First-principles data

compound	case	functional	remark	relative energy of the reversed state (initial state = 0, dopants not redistributed) [meV per formula unit]
substoichiometric polar Pca2_1 Hf0.75Zr0.25O2 with uncompensated oxygen vacancies occupying 3.12% of the O sublattice	all stresses relaxed to zero, one SQS model Hf24Zr8O62, homogeneous (not domain-wall) switching with polar and spacer layers swapped	DFT-LDA	not checked against measurements; an electronic state is unsure	14.1